First-principles data

GGA-PBEsol predicts that Σ3 (111)[1-10] symmetric tilt grain boundary of CsCl-structured NiAl with substitutional Ni on Al sites (solute coverage of 1.76 nm⁻²) (remark: not checked against measurements) has a segregation energy from the same sort of site in bulk NiAl (negative if bound) (most stable site) of -0.06 eV.
r²SCAN gives Te-substituted GaN (P63mc, N-site dopant fraction 2.08%, dopant density 9.2×10²⁰ cm⁻³) (neutral dopants arranged periodically, fixed undoped r2SCAN cell, without spin-orbit interaction) (remark: not checked against measurements) a Fermi level above the conduction band edge (undoped host with as many electrons in rigid bands) of 1.173 eV and a density of states at the Fermi level (undoped host with as many electrons in rigid bands) of 1.7e+21 per eV per cm³.
LC-ωPBE-D3(BJ)/SMD//B3LYP-D4 gives the aqueous oxidation of the Ge-H bond of Ge(OH)3-H by H2O2 (3 further explicit waters, etchant at 1 mol/L, an alternative to the lowest path found, multistep oxidation) (remark: this method missed its lab check; ωB97M-V's barriers for Ge and SiGe are far above those from measured etch rates) a Gibbs energy barrier at 25 °C (largest rise from the reactants or any minimum reached first) of 166.2 kJ/mol.
r2SCAN+rVV10 gives surface-fluorinated wurtzite ZnO(0001) bearing 5.6 × 10¹⁴ bridging F/cm², after adsorption of 0.9 × 10¹⁴ HF molecules/cm² (A = 1.08 nm² per surface cell) (remark: a rebuilt layer, which a real surface needn't reach; the polar slab has an unscreened field) a number of broken back bonds in the cell of 4.
PBE0-D3(BJ)//ωB97X-D3(BJ) predicts that the gas-phase dissociative ionization e⁻ + CoCl(OH) → Co(OH) + Cl⁺ + 2 e⁻ (remark: not checked against measurements) has a thermochemical threshold energy at 0 K of 17.46 eV.
ωB97X-D3(BJ) gives gaseous WCl5(NHMe) (name: pentachloro(methylamido)tungsten) a zero-point energy of 1.686 eV.
transition-state theory on r2SCAN+rVV10 gives the reaction SiMe3(NMe2) → C5H14NSi* + H* (by C-H scission, on the surface's metal atoms; SiMe3(NMe2) = (dimethylamino)trimethylsilane) on Cu(100), with half a layer of Cl in fourfold hollows (c(2×2)) (10 Pa gas pressure, 1.01 nm² cell) (remark: this method missed its lab check on sticking probabilities) a Arrhenius activation energy of the reaction from the adsorbed state (250 °C) of 1.46 eV, a log10 of the prefactor of the reaction from the adsorbed state in s⁻¹ (250 °C) of 11.4, a log10 of the rate constant of the reaction from the adsorbed state in s⁻¹ (250 °C) of -2.7, a log10 of the reverse rate constant in s⁻¹ (250 °C) of 4.9 and a log10 of the reaction probability per collision (250 °C) of -14.9.
optB88-vdW//rev-vdW-DF2 predicts that CH3CCH adsorbed on Al-terminated γ-TiAl(110) (remark: the same calculation in rev-vdW-DF2 missed its lab check on binding energies) has a harmonic free energy of adsorption at 10 Pa (200 °C) of -1.13 eV, a harmonic free energy of adsorption at 10 Pa (300 °C) of -0.86 eV and a harmonic free energy of adsorption at 10 Pa (400 °C) of -0.59 eV.
rev-vdW-DF2//r2SCAN+rVV10 gives the reaction C2H5* → H* + C2H4(g) (β-hydride elimination; the group's β H atom goes to the C atom that bore the alkyl) at two neighbouring atoms of a step's edge (C-C2H5 and C-H) on otherwise H-covered 4H-SiC(0001) with bilayer steps (2.62 nm² cell) (remark: not checked against measurements) a reaction energy (to the separated products) of 0.49 eV, a reaction energy (to the adsorbed products, before desorption) of 0.25 eV and a desorption energy of the gaseous product of 0.24 eV.
r2SCAN+rVV10 gives Cl/SiO2 (one atom on a pristine free-standing hexagonal bilayer) (remark: the atom probably desorbs more easily than it passes) a zero-point correction to the barrier to pass through the sheet from where it lands of 0.02 eV.
r2SCAN + T-matrix and Boltzmann transport gives P on B's site in cubic BAs (space group F-43m) (charge +1, 1 unpaired electron, no free-carrier scattering) (remark: this method missed its lab check on dopants that give free carriers; leaves out scattering by the defect's spin or reorientation; rough, as its electronic state depends on the k-points) a threshold defect concentration (lowering the lattice thermal conductivity at 300 K by 10%) of 4.7e+17 cm⁻³ and a threshold defect concentration (lowering the lattice thermal conductivity at 300 K by 50%) of 4.9e+18 cm⁻³.
binary-encounter-Bethe (BEB) theory on Hartree-Fock orbitals with an ωB97M-V threshold predicts that gaseous GaH(OH) (name: hydrido(hydroxo)gallium) (remark: not checked against measurements) has a peak total electron-impact ionization cross section of 5.26 Å² and an electron energy at the peak of the ionization cross section of 81 eV.
harmonic transition-state theory on optB88-vdW//rev-vdW-DF2 gives decomposition of surface-bound CHCHCHC to surface CHCHCH and a C adatom on Si-terminated tetragonal WSi2(112) (remark: the same calculation in rev-vdW-DF2 missed its lab check on barriers; the surface itself rearranges; the barrier may be too low, as DFT didn't follow the whole path; a much lower path may exist) a log10 of the forward rate constant in s⁻¹ (200 °C) of -3.2, a log10 of the forward rate constant in s⁻¹ (300 °C) of -0.4, a log10 of the forward rate constant in s⁻¹ (400 °C) of 1.6 and a log10 of the backward rate constant in s⁻¹ (300 °C, per site at unit coverages) of 6.7.
ωB97M-V//ωB97X-D3(BJ) predicts that the gas-phase dissociation SnF4(C2H4)⁻ → SnF4⁻ + C2H4 (remark: not checked against measurements) has a dissociation energy at 0 K of 0.02 eV.
rev-vdW-DF2 gives the band of the scissor of NH2 bonded to Si (4 modes per cell) at the reacting site before the step N-H* + SiMe3(NMe2) → N-SiMe2(NMe2)* + CH4 on (0001) face of beta-Si3N4 carrying 6.0 NH2 sites and 6.0 NH sites per nm² (A_cell = 1.5 nm²) (remark: not checked against measurements) an infrared intensity (per cell, field normal to the surface) of 110 km/mol.
ωB97M-V//PBE0-D3(BJ) predicts that the gas-phase reaction MgCp(NCO) → MgCp + NCO (remark: not checked against measurements) has a bond dissociation enthalpy at 298 K of 478.1 kJ/mol, a Gibbs energy of reaction at 298 K and 1 bar of 431 kJ/mol, a Gibbs energy of reaction at 500 K and 1 bar of 398 kJ/mol and a Gibbs energy of reaction at 700 K and 1 bar of 364 kJ/mol.
r2SCAN-D4/SMD//B3LYP-D4 gives the reaction of Si(OH)3-NH2 (SiN cluster model) with liquid water to break the Si-N bond (microsolvated by 6 additional waters, in pure water, associative channel, not the lowest located) (remark: this method missed its lab check; ωB97M-V's Si-N barriers are far below those from measured etch rates) a Gibbs energy barrier at 25 °C (largest rise from the reactants or any minimum reached first) of 34.5 kJ/mol.
ωB97X-D3(BJ) gives the gas-phase reaction Hf(N(CH3)2)3Cp + cyclo[NHSiH2NHSiH2] → Hf(cyclo[NSiH2NHSiH2])(N(CH3)2)3 + CpH (second reactant: a molecular model of a silazane ring of two Si; surface modeled: silicon nitride) (remark: a structure keeps a stray imaginary mode) an activation entropy at 298 K and 1 bar (from separated reactants, singlet path) of -189.1 J/(mol K) and a zero-point contribution to the activation enthalpy (from separated reactants, singlet path) of -8.8 kJ/mol.
optB88-vdW//rev-vdW-DF2 gives the dissociation of adsorbed 1,3-cyclohexadiene into adsorbed cyclo[CCHCH2CH2CHCH] and adsorbed H on Co(0001) (chd: 1,3-cyclohexadiene) (remark: the same calculation in rev-vdW-DF2 missed its lab check) an activation barrier from the adsorbed reactant of 0.69 eV and an energy of the transition state relative to the gas-phase reactant of -0.92 eV.
HSE predicts that a Mn atom occupying a Ga lattice site paired with the Ga vacancy (Mn(Ga)–V(Ga)) in wurtzite GaN (space group No. 186) (total magnetization (μB): 3 for q = -2, 4 for q = -3) (remark: from an extrapolated curve; such barriers missed their lab check, and real ones can be far lower) has a classical capture barrier from the configuration-coordinate curves (hole capture at charge -3) of 1.42 eV.
r²SCAN gives an O atom (bonded to 2 In, 1 Ga and 1 Zn; 3.39 Å from the defect) at an O vacancy (charge 0; the missing O was bonded to 3 In; nearest metals In at 1.9 Å, In at 1.9 Å, In at 2.0 Å, Ga at 3.5 Å and In at 3.8 Å) in In-Ga-Zn oxide (amorphous, 3:1:1 metal atomic ratio) (remark: not checked against measurements; a learned potential made the glass; with the core hole its sign may differ) an initial-state O 1s binding-energy shift (relative to its element's mean in the defect-free film) of 0.38 eV and an initial-state O 1s binding-energy shift (relative to the same atom without the defect) of -0.05 eV.
PBEsol on rescaled r2SCAN geometries predicts that a free-standing 0.72 nm thick (110) film of Al3Sc (space group Pm-3m) (5 atomic layers, both faces Al-terminated, with 4.2 O atoms/nm² adsorbed in an ordered layer on the top face, 300 K, current along [001]) (remark: not checked against measurements) has a ballistic conductance per width of 3.50 G₀/nm, a ballistic conductance per cross-sectional area of 0.376 ×10¹⁵ S/m², a ratio to the bulk's ballistic conductance per area of 0.644, a ratio to the bulk's conductivity (at the same constant relaxation time) of 0.391 and a ratio to the clean film's ballistic conductance (along the same crystal direction) of 0.462.
a collision-limit estimate on ωB97M(2)//PBE0-D3(BJ) predicts that the gas-phase reaction RuBr4 → RuBr3 + Br (remark: not checked against measurements) has a log10 of an upper bound on the high-pressure rate constant in s⁻¹ (200 °C) of -6.5, a log10 of an upper bound on the high-pressure rate constant in s⁻¹ (300 °C) of -2.1 and a log10 of an upper bound on the high-pressure rate constant in s⁻¹ (400 °C) of 0.9.
HSE06 on r2SCAN geometries predicts that heavily doped Si (Fd-3m) with Te substituting for 1.85% of the host atoms (9.2×10²⁰ cm⁻³) (neutral dopants arranged periodically, fixed undoped r2SCAN cell, without spin-orbit interaction) (remark: this method missed its lab check) has a calculated change in the band gap on doping (between the host-like band edges) of -0.108 eV.